First-principles data

With Boltzmann equation in r2SCAN+U, we obtain for rhombohedral ScAl$_{2}$MoO$_{6}$ (R$\bar{3}$m) (temperature: 300, grain: 20) an average phonon linewidth-to-frequency ratio at 300 K from the Boltzmann transport equation with r2SCAN+U of 0.86 % and an off-diagonal share of the phonon thermal conductivity at 300 K in an r2SCAN+U BTE calculation of 1.66 %.

With DFT-r2SCAN, we obtain for tetragonal BeB$_{2}$O$_{4}$ (I$\bar{4}$) a K$_{0}$ of 227 GPa.

Calculations on half-Heusler ZrPdPb (F-43m) with DFT-HSE06 yield a calculated direct band gap of 1.39 eV.

Calculations on 3R-CuAlO$_{2}$ with DD-r2SCANH with spin-orbit coupling yield a calculated band-gap energy of 3.95 eV.

With DFT-r2SCAN, we obtain for NiAs-type PtSb (P63/mmc) a modulus of elasticity in shear of 34 GPa and an E-modulus of 95 GPa.

Calculations on hexagonal Ga$_{3}$AlN$_{4}$ (P6$_{3}$mc) with DFT-r2SCAN yield a mean atomic volume of 11.1 Å³ per atom.

With DFT-r2SCAN, we obtain for monoclinic Ti$_{2}$VWC$_{4}$ (P2/m) a net magnetic moment μ of 0.00 μB/atom.

Calculations on trigonal KBa$_{2}$CrNbReO$_{9}$ (P3m1) with DFT-r2SCAN yield a net magnetic moment μ of 0.07 μB/atom.